DFT results

Within DFT (r2SCAN), an antimony-on-indium substitution (Sb_In) in zinc-blende InP (net charge 0 e) is found to have a 4-atom average of the P net atomic charge (Bader) at 2.7 Å from the defect center of -0.81 e, a 11-atom average of the In net atomic charge (Bader) at 4.2 Å from the defect center of 0.82 e, a 3-atom average of the P net atomic charge (Bader) at 4.8 Å from the defect center of -0.82 e and an atoms-in-molecules (AIM) charge of one phosphorus atom 4.9 Å from the defect's center of -0.82 e.